Computed values

We ran HSE06 on a •Si≡O_3 centre near the Si(001)/SiO2 interface (model 4) (3.8 Å deep in a-SiO2, measured from interface 1) (remark: one site in one model; this method missed its lab check) and found that its 29Si isotropic hyperfine interaction at the main spin-bearing atom, charge state 0 is -1264.3 MHz.
When an O vacancy with added NH near the interface of Si4O5N2 on Si(001) (0.3 Å deep in a-Si4O5N2, measured from interface 1) is calculated with HSE06 (remark: one site in one model; the passivant doesn't stay bonded at the defect; this method missed its lab check), the 29Si isotropic hyperfine interaction at the main spin-bearing atom, charge state -1 is -250.4 MHz.
When a Si dangling bond (backed by three Si, a centre of the Pb family) near the interface of Si(110)/SiO2/HfO2 system (distance from interface 1 0.8 Å, within Si, upper (110) face adjoining SiO2) is calculated with HSE06 (remark: one site in one model; this method missed its lab check), the 29Si isotropic hyperfine interaction at the main spin-bearing atom, charge state 0 is -252.7 MHz.
When a trivalent silicon defect bonded to three oxygen atoms near the interface of SiO2 on the polar faces of 4H-SiC (4.6 Å into the a-SiO2 from interface 1, (0001) Si face of 4H-SiC in contact with SiO2) is calculated with HSE06 (remark: one site in one model; this method missed its lab check), the 29Si isotropic hyperfine interaction at the main spin-bearing atom, charge state 0 is -1238.5 MHz.
When O vacancy decorated with 2 H atoms near the amorphous SiO2/amorphous InGaZnO4 interface (5.6 Å deep in a-SiO2, measured from interface 1) is calculated with HSE06 (remark: one site in one model; the passivant doesn't stay bonded at the defect; this method missed its lab check), the 29Si isotropic hyperfine interaction at the main spin-bearing atom, charge state +3 is -1321.1 MHz.
When a Si vacancy with added 2 H near the interface of Si3N4 on Si(001) (3.8 Å deep in Si, measured from interface 1) is calculated with HSE06 (remark: one site in one model; this method missed its lab check), the 29Si isotropic hyperfine interaction at the main spin-bearing atom, charge state -1 is -451.9 MHz.
We ran HSE06 on a Si vacancy near the pseudomorphic Si0.75Ge0.25/Si(001) interface (d = 2.1 Å from interface 1 into Si0.75Ge0.25, NN: 4 Si) (remark: one site in one model; this method missed its lab check) and found that its 29Si isotropic hyperfine interaction at the main spin-bearing atom, charge state -1 is -356.2 MHz.